DFT results

Task: estimate the DFT-r2SCAN result for tetragonal YCo₄B₄ [P4₂/n, No. 86] (remark: the magnetic order is undecided).
Answer: largest atomic magnetic moment 0.25 Bohr magnetons, magnetization 0.00 T, absolute spin polarisation at the Fermi level 0.0 % and energy advantage of parallel spin alignment over the best alternative arrangement -0.9 meV per magnetic atom

Task: estimate the DFT-r2SCAN result for tetragonal RbMn₂Cl₂F₅ [I4/mmm, No. 139].
Answer: largest atomic magnetic moment 3.50 Bohr magnetons, magnetization 0.53 T, absolute spin polarisation at the Fermi level 100 % and energy advantage of parallel spin alignment over the best alternative arrangement 6 meV per magnetic atom

Task: estimate the r2SCAN+rVV10 result for V2OCl2 [P-6m2].
Answer: largest atomic magnetic moment 2.09 Bohr magnetons, magnetization 0.00 T and energy advantage of parallel spin alignment over the best alternative arrangement -420.4 meV per magnetic atom

In the lab, Cu2MnSn (Fm-3m) shows an ordered moment of 4.1 μB (Heusler, for Mn) and a saturation moment per atom of 1.03 μB (Heusler, 0 K).
Task: estimate the r2SCAN+rVV10 result for Cu2MnSn [Fm-3m].
Answer: largest atomic magnetic moment 3.96 Bohr magnetons, magnetization 0.82 T, absolute spin polarisation at the Fermi level 21 % and energy advantage of parallel spin alignment over the best alternative arrangement 103 meV per magnetic atom

Q: What does r2SCAN+rVV10 give for tetragonal Cs₃MnCl₅ [I4/mcm, No. 140]?
A: The largest atomic magnetic moment is 4.22 Bohr magnetons, the magnetization is 0.00 T and the energy advantage of parallel spin alignment over the best alternative arrangement is 0.0 meV per magnetic atom.

Task: estimate the DFT-r2SCAN result for NaCuTiF7 [Imma].
Answer: largest atomic magnetic moment 0.76 Bohr magnetons, magnetization 0.00 T and energy advantage of parallel spin alignment over the best alternative arrangement -28 meV per magnetic atom

Task: estimate the DFT-r2SCAN result for tetragonal CsFe₂As₂ [I4/mmm, No. 139].
Answer: largest atomic magnetic moment 2.97 Bohr magnetons, magnetization 0.00 T and energy advantage of parallel spin alignment over the best alternative arrangement -418 meV per magnetic atom

Q: What does DFT-r2SCAN give for orthorhombic GdPtAl [Pnma, No. 62]?
A: The largest atomic magnetic moment is 7.10 Bohr magnetons, the magnetization is 0.00 T, the absolute spin polarisation at the Fermi level is 0.0 % and the energy advantage of parallel spin alignment over the best alternative arrangement is -7 meV per magnetic atom.